According to r2SCAN, Mg5Ag3 in Im-3m, cubic has a net magnetic moment of 0.00 μB/atom. At the DD-RSH-CAM with spin-orbit coupling level, In2Ti2O7 in Fd-3m, cubic shows a calculated excess of the least direct gap over the band gap by DD-RSH-CAM of 0.27 eV.